Simulation summary

With rev-vdW-DF2, we obtain for AlH(acac) adsorbed on Ru(0001) (acac: acetylacetonate) a q_ads (Bader) of 0.75 e, a work function shift on adsorption at 1 adsorbate per 1.02 nm² of -1.79 eV and a highest harmonic vibrational frequency of the adsorbate of 3121 1/cm.